Calculations on Ag2CdSiSeTe3 [#8] (biaxially strained by -1.2% in the (100) plane) with r2SCAN yield a wavenumber of the lowest-lying optical phonon at the Brillouin zone centre (negative if imaginary) of 26.57 cm-1.
With r2SCAN, we obtain for Cu2CdSnTe4 [I-42m] a wavenumber of the lowest-lying optical phonon at the Brillouin zone centre (negative if imaginary) of 44.22 cm-1, an average lattice thermal conductivity at 300 K of 5.422 W/m·K, a lattice contribution to the thermal conductivity normal to the c axis at 300 K of 5.754 W/m·K, a κph ∥ c at 300 K of 4.759 W/m·K and a mean κ_lat of the monoisotopic crystal at T = 300 K of 5.506 W/m·K.
With HSE12, we obtain for Ge2Sn4Se5Te [#156] (biaxially strained by -1.5% in the (11-20) plane, cell otherwise fixed) a calculated band gap of 0.4 eV.
With LDA, we obtain for InSc2Zr [#123] a mean density of states in a window of roughly ±0.2 eV centred on EF of 1.017 states/eV per atom and a Fermi-surface average of vF of 2.787 10⁵ m/s.